Calculated properties

NaO2Cl (C2/c), (110) surface, 12.9 Å film by TASK → E_vac − E_VBM 4.74 eV
Rb3LuP2O8 (P-3m1), neutral rubidium vacancy (7-fold site), simulation box of 42 atoms by HSE → net spin magnetic moment per cell 1 μB
Ta-V-Cu compound Ta2V3Cu (R-3m) by HSE → average DOS within approximately ±0.4 eV of the Fermi level 0.802 states/eV per atom
Ti-V-Ir compound TiV2Ir (P4_2/mmc), neutral titanium vacancy, 32-atom simulation cell, with respect to the elemental phases by HSE (remark: doubtful: it includes the strain energy of another functional's geometry) → defect formation energy 2.47 eV
vanadium nickel silicide VNiSi (Pnma), (100)-oriented surface, 8.9 Å thick by GGA-PBEsol → workfunction 4.83 eV
La2Pt2NiPd7 (C2/m) by r²SCAN → E_f -0.63 eV atom⁻¹
tantalum niobium titanium carbide Ta3Nb2TiC6 (P1), neutral carbon vacancy (site 1 of 6), simulation box of 24 atoms by GGA-PBEsol (remark: doubtful: it relaxed to a cell whose proportions differ from the given one's by over 8%) → average DOS within approximately ±0.4 eV of the Fermi level 0.331 states/eV per atom
SrCaPI (R3m), bromine at the iodine position, 25% Br doping by HSE → theoretical widest DOS gap near the Fermi level E_F 2.402 eV, theoretical HOMO-LUMO energy gap ΔE_HL 2.402 eV